DFT results

r2SCAN run on PbPr2Ge2S8 (Cc, monoclinic) finished: formation energy = -1.24 eV atom⁻¹
r2SCAN run on SrSm3Mn4O12 (Pm, monoclinic) finished: formation energy = -2.92 eV atom⁻¹
r2SCAN run on tetragonal barium peroxide finished: formation energy = -2.04 eV atom⁻¹ [expt.: formation enthalpy = -629.7 kJ/mol, or -2.175 eV/atom (298 K)]
r2SCAN run on NbPt6Ga (P4/mmm, tetragonal) finished: formation energy = -0.61 eV atom⁻¹
r2SCAN run on Hf3Zn5 (Cmcm) finished: formation energy = -0.25 eV atom⁻¹
r2SCAN run on Sc2Mg2Ni (I4/mmm, tetragonal) finished: formation energy = -0.22 eV atom⁻¹
r2SCAN run on K2GeSe3 (P-1, triclinic) finished: formation energy = -1.02 eV atom⁻¹
r2SCAN run on Co3ZnN (Pm-3m) finished: formation energy = -0.05 eV atom⁻¹
r2SCAN+U run on GdY3V4O16 (C222, orthorhombic) finished: formation energy = -3.21 eV atom⁻¹
r2SCAN run on Ti2Fe3Pt3 (Pmmm, orthorhombic) finished: formation energy = -0.59 eV atom⁻¹
r2SCAN run on MgGa2SnN4 (I-42m, tetragonal) finished: formation energy = -0.53 eV atom⁻¹
r2SCAN run on Dy3S4 (I-43d, cubic) finished: formation energy = -2.29 eV atom⁻¹